GGA-PBEsol run on Σ3 [1-10] (771)/(113) asymmetrical tilt grain boundary in diamond-structure silicon (remark: from thin grains and few k-points, so it can be tenths of an eV off; the two grains' band edges are offset, which narrows the gap) finished: computed band gap = 0.44 eV